r²SCAN predicts that CaNi<sub>3</sub>AgB [P6/mmm] has a ħω_max of 81 meV. PBEsol + SOC gives ZrTaC<sub>2</sub> [R-3m] a ħω_max of 86 meV.